Computed values

An iridium-on-zirconium substitution (Ir_Zr) in baddeleyite (zirconium oxide) (charge +1, spin 1, about C1 symmetry, nucleus: Ir with 6 O at 1.85 to 2.05 Å, part of the defect and with the most spin) was studied in PBEsol on HSE06 geometries (remark: transition-metal guests' couplings missed their lab check; the ground state is unsure; much of the isotropic part may be the PAW potential's error; the PAW potential made test molecules' isotropic parts too large; the orbital term is left out, and may be large; the isotropic part lacks core polarization), where its isotropic ¹⁹³Ir hyperfine coupling a equals -46.1 MHz.
Within r²SCAN, O_i point defect near the interface of a-ZrO2 on a-Al2O3 (5.3 Å from interface 1 in a-ZrO2, bonded to 3 Zr for q = +2 and to 3 Zr for q = -2) (remark: one site in one model; shallow levels aren't counted; the defect moves or rebonds away from this site; its depth differs with its charge) is found to have a stable charge state q at E_F = E_V (amorphous ZrO2) of 2 e and a stable defect charge for the Fermi level at the bottom of the conduction band of amorphous ZrO2 of -2 e.
Rh(100) with adsorbed CHCHCHC was studied in rev-vdW-DF2, where its shortest adsorbate-to-substrate C–Rh bond distance equals 2.02 angstrom, its longest intra-adsorbate C-C bond length equals 1.47 angstrom and its d_max(C-H) within the adsorbate equals 1.11 angstrom.
O_i point defect near the interface of a-HfO2 on a-InGa3Zn2O8 (0.0 Å into amorphous HfO2 from interface 2, bonded to 2 O at charge +2 and to 2 Hf + 1 In + 1 Zn at charge -2) was studied in HSE06 (remark: one site in one model; includes a wider rearrangement of the stack; the defect moves or rebonds away from this site; not converged with the cell's size; this method missed its lab check), where its effective U for charge state -1 equals -0.50 eV.
Within PBEsol ΔSCF on r2SCAN+rVV10 geometries, an F atom (bonded to Si of the surface; F-surface Si 1.57 Å) of the adsorbed product of the step WF5* → WF4* + F* (earlier: WF6 dissociates at its bond to F) on bare β-Si3N4(0001) (coverage 0.67 per nm²) (remark: its lab check passed, but had no case like this; the surface is metastable, as it has a lower form; the product may have lower forms) is found to have a F 1s binding energy (referenced to the vacuum level of the adsorbate-free surface, calibrated to one measured line) of 690.90 eV.
Within r²SCAN, an O atom (bonded to 4 Zn; 3.07 Å from the defect) at interstitial H (charge +1; as a hydroxyl; nearest metals Zn at 2.4 Å, Zn at 2.5 Å, In at 2.7 Å, In at 2.7 Å and Zn at 3.0 Å) in a-InZnO (In:Zn = 1:2) (remark: not checked against measurements; a learned potential made the glass; without the cell's charged background, about 0.2 eV higher per unit of positive charge; with the core hole its sign may differ) is found to have an O 1s binding energy shift without final-state effects, relative to the O average in the defect-free film of 0.26 eV and a change in the atom's initial-state O 1s binding energy on introducing the defect of 0.10 eV.
The copper-germanium pair (Cu_i–Ge_Si) in alpha-quartz silicon(IV) oxide (charge 0, spin 1/2, about C1 symmetry, nucleus: O with 1 Si at 1.60 Å and 1 Ge at 1.81 Å, 3.2 Å from the atom with the most spin) was studied in HSE06 (remark: this charge is never the stable one), where its spin-up minus spin-down p occupation in the atom's PAW sphere equals 0.095 electrons.
the reaction CH3OH* → CH3O* + H* on Ir(111) precovered with 1.9 (Cp) per nm² (1.61 nm² cell) was studied in rev-vdW-DF2 (remark: this method missed its lab check on clean surfaces' barriers; the layer has a lower arrangement that the search missed), where its reaction barrier measured from the adsorbed reactant equals 0.61 eV and its reverse activation energy relative to the separately adsorbed products equals 0.67 eV.
H absorbed interstitially below the stepped Ru(10-15) surface (1.0 H nm⁻², minimum-energy site for 2.15 Å ≤ depth ≤ 4.3 Å) was studied in BEEF-vdW on rescaled rev-vdW-DF2 geometries, where its dissolution energy of hydrogen (reference: 0.5 H2 gas, negative means exothermic) equals 0.50 eV.
an extra In atom in amorphous Ru50Ti50 (relaxed from the largest voids, mean over sites) was studied in PBEsol on r2SCAN geometries (remark: not checked against measurements; a learned potential made the glass; some hops end in hardly any well), where its dissolution energy at the saddle point of the lowest-barrier hop, relative to bulk In equals 1.22 eV.
Sb impurity in nickel monoaluminide [No. 221] (chemical potentials bounded by the elemental phases or spontaneous vacancy formation, competing compounds not considered) was studied in optB86b-vdW on r2SCAN geometries (remark: the same calculation in r2SCAN missed its lab check; this route is in doubt), where its equilibrium activation energy Q for diffusion via Al vacancies in the Ni-rich limit, measured from its lowest-energy site equals 2.24 eV and its equilibrium E_a for Al-vacancy-assisted diffusion from the ground-state site, Al-rich equals 3.31 eV.
the pre-reaction complex of the gas-phase ligand exchange Ru(CH3)2Cl2 + Al(CH3)3 → Ru(CH3)3Cl + Al(CH3)2Cl (2S+1 = 3) was studied in ωB97X-D3(BJ), where its r_Al–Cl (bond formed during the reaction) equals 2.31 angstrom and its MBO(Al–Cl) for the bond formed during the reaction equals 0.54.
a shorted capacitor of wurtzite Al0.67Sc0.33N (0001) on Pt(111) and under Nb-ended NbN(111) (8 cation planes thick, ordered alloy with zigzag chains of the rarer cation, fcc Pt and rock-salt NbN strained to fit the film, abrupt single-domain model) was studied in spin-polarized r2SCAN+rVV10 on geometries relaxed without spin (remark: not checked against measurements; the top electrode is strained by up to 5.0%), where its energy of the up-polarized state relative to the down-polarized state equals 2.27 J m-2.
The vacancy-gallium pair (V_Be–Ga_Be) in α-beryllium monoxide (at the energy minimum of the migration path) was studied in GGA-PBEsol (remark: a rival form or path lies close; not checked against measurements), where its lowest eigenvalue of the elastic dipole tensor in charge state -1, with the Fermi level at the VBM (positive for lattice expansion) equals 3.3 eV, its intermediate principal double-force moment of the defect (elastic dipole, positive = expansive), charge -1, Fermi level at the top of the valence band equals 19.2 eV and its largest principal value of the elastic dipole tensor in charge state -1 with the Fermi level at the VBM (positive for lattice expansion) equals 19.7 eV.
Within binary-encounter-Bethe (BEB) theory on Hartree-Fock orbitals with an ωB97M-V threshold, gaseous InMe3(NHMe2) (name: (dimethylamine)trimethylindium) (remark: this method missed its lab check) is found to have a maximum total electron-impact ionization cross section of 21.6 Å².
Within rev-vdW-DF2//r2SCAN+rVV10, the reaction CuCl2(PMe3)2* + 2 H* (on O) → Cu vacancy holding 2 H + CuCl2(PMe3)2(g) at a top Cu atom (originally bonded to 3 O) on bare CuO(111) (1.39 nm² cell) (remark: not checked against measurements; a state is an ion pair, not a neutral adsorbed molecule; a state may be metastable; an electron also moves, which the equation doesn't show; another spin state is close in energy; its electronic state is in doubt; r2SCAN+rVV10 distorts this crystal's cell) is found to have an energy required for desorption of the etch product of 2.25 eV.
Within r²SCAN, the hydrogen-calcium pair (H_i–Ca_Al) in α-aluminium oxide (in the q = 0 charge state) is found to have a Q_O (Bader, single atom at r = 4.8 Å from the defect centre) of -1.67 e and a Q_O (Bader, single atom at r = 5.3 Å from the defect centre) of -1.67 e.
Within HSE06-D3(BJ) on r2SCAN+rVV10 geometries, the bilayer with ZrS2 below and ZrSSe above, AbC AcB stacking, ZrSSe layered S-Zr-Se from the bottom (bottom-up stacking notation, uppercase anions, strained into a commensurate 1×1 cell) (remark: not checked against measurements) is found to have an electrostatic potential of the top vacuum region relative to the bottom one of -31.7 mV.
An O atom (bonded to 3 In and 1 Zn; 3.34 Å from the defect) at an O vacancy holding one H (charge -1; as H on metal; the missing O was bonded to 4 In; nearest metals In at 1.9 Å, In at 2.1 Å, In at 2.4 Å, In at 2.9 Å and Ga at 3.5 Å) in amorphous indium gallium zinc oxide with an atomic ratio of In:Ga:Zn = 3:2:1 was studied in LAK on r2SCAN geometries (remark: such values missed their lab check; a learned potential made the glass; it may ionize in a larger cell; metals trap two of the electrons, and in HSE06 such forms are almost never as stable as charge +1), where its ¹⁷O quadrupole coupling constant (C_Q) equals 0.89 MHz.
gaseous LaEt2(NH2) (name: amidodiethyllanthanum) was studied in binary-encounter-Bethe (BEB) theory on Hartree-Fock orbitals with an ωB97M-V threshold (remark: not checked against measurements), where its total electron-impact ionization cross section at 50 eV equals 19.4 Å², its total electron-impact ionization cross section at 70 eV equals 20.3 Å², its total electron-impact ionization cross section at 100 eV equals 19.5 Å², its total electron-impact ionization cross section at 200 eV equals 15.2 Å², its total electron-impact ionization cross section at 500 eV equals 8.78 Å² and its total electron-impact ionization cross section at 1000 eV equals 5.28 Å².
Within ωB97M-V/SMD//B3LYP-D4, the aqueous cleavage of the Si-O bond of Si(OH)2-O in the ring Si(OH)2O(SiH2O)2 (a cluster model of strained SiO2) by water (helped by NH3) (3 further explicit waters, etchant at 1 mol/L, associative path) (remark: this method missed its lab check) is found to have an electronic energy ΔE of the prereaction complex referenced to the free reactants of -59.9 kJ mol⁻¹, a ΔE_elec of TS1 (Si–O formation, H transfer) vs. separated reactants of -20.3 kJ mol⁻¹, a relative electronic energy of the adduct intermediate (separated reactants set to zero) of -43.4 kJ mol⁻¹, an electronic energy of TS2 (Si-O bond cleavage) relative to the separated reactants of -24.7 kJ mol⁻¹ and an electronic energy of the product complex relative to the isolated reactants of -60.4 kJ mol⁻¹.
B on C's site in 4H-SiC [P63mc] (4H polytype, charge 0, nearly C3v symmetry) was studied in RPBE at r2SCAN's lattice, where its mean B–Si distance over 4 neighbors of the defect B atom in a 96-site cell with one k-point equals 1.934 angstrom.
Within r2SCAN+rVV10, the ligand transfer F* + Si(CH3)3(NMe2) → NMe2* + SiF(CH3)3, which hands NMe2 to a top Ga atom (originally bonded to 3 F and 2 O) on F-terminated β-Ga2O3(010) (11.6 F/nm²) (in-plane supercell area: 1.37 nm2) (remark: the surface is metastable, as it has a lower form) is found to have a q_TS(F) of the reacting atom (Bader) of -0.85 e, a q_TS(Si) of the reacting atom (Bader) of 2.98 e and a q_TS(N) of the reacting atom (Bader) of -1.17 e.
Within B3LYP-D4/C-PCM, the second transition state in the aqueous cleavage of the Ge-O bond of GeF3-OSi(OH)3 (a cluster model of a silicate of Ge) by F⁻ (3 further explicit waters, etchant at 1 mol/L, associative path; at this point: Ge-O forms) is found to have a Ge–O distance to the leaving group of 1.778 angstrom, an imaginary frequency magnitude of 81 cm-1, an interatomic distance r(Ge-O) for the developing bond of 3.149 angstrom and an angle between the incoming and leaving groups at the reaction center of 72 °.